First-principles data

Q: What does DFT (PBEsol) give for a nickel dopant on a silicon site in cobalt silicide CoSi in P2$_1$3 (remark: not checked against measurements; it's magnetic in only some functionals)?
A: The formation energy above that of the most favorable Ni site, at the Co-rich extreme where the formation energy of a native defect falls to zero is 0.00 eV, the formation energy above that of the most favorable Ni site, at the Si-rich extreme where the formation energy of a native defect falls to zero is 3.59 eV and the E$_f$ − E$_f$,min for Ni sites at mid-range chemical potentials is 1.55 eV.